CdBeGe2P4 (space group I-4) was studied in DFT-PBEsol (remark: without LO-TO splitting), where its maximum zone-center phonon frequency (no LO-TO splitting) equals 535 cm^-1. LiMgTeI (space group R3m) was studied in PET-OMat-S+D3(BJ) (machine-learned potential) (remark: without LO-TO splitting), where its maximum zone-center phonon frequency (no LO-TO splitting) equals 340 cm^-1. Within rVV10, ordered In0.25Al0.75P0.5Sb0.25As0.25 (space group Amm2) (remark: without LO-TO splitting) is found to have a maximum zone-center phonon frequency (no LO-TO splitting) of 366 cm^-1. ZnNiAgLa (space group R3m) was studied in hybrid DFT (HSE06) (remark: without LO-TO splitting), where its maximum zone-center phonon frequency (no LO-TO splitting) equals 179 cm^-1.